When rhombohedral InGa2Al2Sb5 (space group #160) is calculated with PBE, the formation energy is -0.16 eV per atom. In experiments on SrTe (Fm-3m), a = 6.65 Å (rock salt) and the density is 4.83 g/cm³ (rock-salt). When B1 SrTe is calculated with PBE, the lattice constant a is 6.725 Å, the density is 4.701 g/cm³ and the mean distance to the nearest neighbour is 3.362 Å.